Simulation summary

Within optB88-vdW//r²SCAN+rVV10, the reaction O-H* + RuCp2 → O-Ru(C5H5)* + CpH (RuCp2 = bis(cyclopentadienyl)ruthenium) at a full inhibitor layer of acetic acid (bound by AcOH + OH* → C2H3O2* + H2O; 3.4 per nm²) on amorphous SiO2 with 4.1 OH per nm² (1.45 nm² cell) (remark: not checked against measurements; one patch of a glass that a learned potential made; the separated products may be too high; the slab has a lower form) is found to have a ΔE, separated reactants → separated products of 1.90 eV.

The reaction O-H* + Hf(NMe2)4 → O-Hf(NMe2)3* + HNMe2 (Hf(NMe2)4 = tetrakis(dimethylamido)hafnium) at a full inhibitor layer of aniline (bound by aniline + OH* → C6H6N* + H2O; 4.3 per nm²) on a-InGaZnO4 with a surface OH coverage of 6.9 per nm² (lateral cell area: 1.16 nm²) was studied in r²SCAN+rVV10 (remark: may be too low, as electrons probably enter the slab's coarsely sampled conduction band; one patch of a glass that a learned potential made; the slab has a lower form), where its Bader net atomic charge of the reacting O at the saddle point equals -1.29 e, its Bader net atomic charge of the reacting H at the saddle point equals 0.53 e, its Bader net atomic charge of the reacting Hf at the saddle point equals 2.50 e and its Bader net atomic charge of the reacting N at the saddle point equals -1.21 e.

Within harmonic transition-state theory on optB88-vdW//rev-vdW-DF2, the surface reaction CCHCHCC(CHC)CHO_ads → CCHCCHO_ads + CCHCHC_ads over Ru(10-15) (remark: the same calculation in rev-vdW-DF2 missed its lab check on barriers) is found to have a lg(k_fwd/s⁻¹) at 200 °C of 6.8, a lg(k_fwd/s⁻¹) at 300 °C of 8.0, a lg(k_fwd/s⁻¹) at 400 °C of 8.8 and a log₁₀(k_−1/s⁻¹), reverse step, per site with θ = 1 for each reacting adsorbate, T = 300 °C of 1.9.

Within r²SCAN+rVV10, (cyclopentadienyl)tris(dimethylamido)hafnium adsorbed on a full inhibitor layer of acetic acid (bound by AcOH + OH* → C2H3O2* + H2O; 6.7 per nm²) on amorphous HfO2 with 6.7 OH per nm² (1.19 nm² cell) (remark: not checked against measurements; one patch of a glass that a learned potential made) is found to have an energy change on adsorption of the intact molecule (negative if bound) of -0.96 eV.